compound & space group & system & theory & remark & total (electronic + ionic) dielectric constant \\
\hline
TiSi$_{3}$C$_{4}$ & Pmm2, orthorhombic & biaxially strained by +0.5% in the (001) plane & r²SCAN & - & 13.8 \\
MgCdHgTe$_{3}$ & Cm, monoclinic & - & GGA-PBEsol & doubtful & 13.1 \\
SrCl$_{4}$ & P-1, triclinic & - & r²SCAN & - & 8.8 \\
BaSrZn$_{2}$O$_{4}$ & Pmn2$_{1}$, orthorhombic & - & GGA-PBEsol & - & 17.2 \\
Ag2ZnSiS2TeSe & P1 & - & GGA-PBEsol & doubtful & 11.4 \\
BaSrCa2O2Te2 & P3m1 & +1.2% biaxial strain in the (0001) plane & GGA-PBEsol & - & 13.1 \\
Sr$_{2}$CaWO$_{6}$ & C2/m, monoclinic & - & GGA-PBEsol & - & 27.1 \\
Ba$_{4}$AsBrCl$_{4}$ & Cm, monoclinic & - & GGA-PBEsol & - & 10.3 \\
MgZn$_{5}$Se$_{6}$ & P3m1, trigonal & - & r²SCAN & - & 9.0 \\
ScInN2 & Amm2 & - & GGA-PBEsol & doubtful & 51.8 \\
K2CaZn2Te4 & C2/m & - & r²SCAN & - & 11.0 \\
MgZn$_{4}$SeTe$_{4}$ & R3m, rhombohedral & - & r²SCAN & doubtful & 10.0 \\